According to DFT-PBEsol, PtIrScCa (space group No. 38) (lattice fixed to that of CaLaIrPt) has a mean nearest-neighbour (NN) spacing of 2.768 Å and an average Sc-site bond length (7 nearest neighbors) of 2.992 Å.
At the DFT-r2SCAN level, Cu3Sr2O5 (space group No. 71) (+2.25% shear, axes [010] and [001]) shows a mean nearest-neighbour (NN) spacing of 2.076 Å, a shortest O–neighbor distance in the first coordination shell of 1.921 Å and a longest O bond length in the first coordination shell of 2.133 Å.
According to DFT-r2SCAN, Li3GaN2 (lithium gallium nitride) (space group No. 206) (-3% biaxial strain parallel to (110), zero out-of-plane strain) has a mean nearest-neighbour (NN) spacing of 1.978 Å, a shortest Li–neighbor distance in the first coordination shell of 1.990 Å and a longest Li bond length in the first coordination shell of 2.498 Å.
According to DFT-PBEsol, HgZn2S2Te (space group No. 8) (lattice fixed to that of Cd2HgS2Te) has a mean nearest-neighbour (NN) spacing of 2.529 Å and an average Zn-site bond length (4 nearest neighbors) of 2.573 Å.
At the DFT-r2SCAN level, ZnS (zinc sulfide) (space group No. 186) (+3% biaxial strain parallel to (0001), zero out-of-plane strain) shows a mean nearest-neighbour (NN) spacing of 2.361 Å, a shortest Zn–neighbor distance in the first coordination shell of 2.359 Å and a longest Zn bond length in the first coordination shell of 2.389 Å.
At the DFT-r2SCAN level, Pd3RuGe4 (space group No. 6) (+3% biaxial strain parallel to (001), zero out-of-plane strain) shows a mean nearest-neighbour (NN) spacing of 2.509 Å, a shortest Ru–neighbor distance in the first coordination shell of 2.460 Å and a longest Ru bond length in the first coordination shell of 2.630 Å.
According to DFT-PBEsol, Li3VO4 (space group I4/mmm) (on the lattice of Li3NbO4) has a mean nearest-neighbour (NN) spacing of 1.951 Å and an average V-site bond length (6 nearest neighbors) of 1.955 Å.
At the r2SCAN+rVV10 level, Pt2ZrS3Te3 (space group P3m1) (on the lattice of Hf2ZrS3Te3) shows a mean nearest-neighbour (NN) spacing of 2.596 Å and an average Pt-site bond length (6 nearest neighbors) of 2.557 Å.
According to DFT-PBEsol, CdTi2Cl4 (space group No. 12) (lattice fixed to that of Ti2CdBr4) has a mean nearest-neighbour (NN) spacing of 2.575 Å and an average Cl-site bond length (3 nearest neighbors) of 2.512 Å.
According to DFT-r2SCAN, Ti2TaAlIr4Pt8 (space group Fmm2) (on the lattice of Ti2TaAlIr4Co8) has a mean nearest-neighbour (NN) spacing of 2.586 Å and an average Pt-site bond length (12 nearest neighbors) of 2.627 Å.
At the DFT-r2SCAN level, Hg4ZnS2Se3 (space group No. 44) (lattice fixed to that of CdHg4S2Se3) shows a mean nearest-neighbour (NN) spacing of 2.606 Å and an average Zn-site bond length (4 nearest neighbors) of 2.527 Å.
At the DFT-r2SCAN level, MgGa2O4 (magnesium gallate) (space group No. 62) (+1.12% shear, axes [100] and [010]) shows a mean nearest-neighbour (NN) spacing of 1.976 Å, a shortest O–neighbor distance in the first coordination shell of 1.909 Å and a longest O bond length in the first coordination shell of 2.332 Å.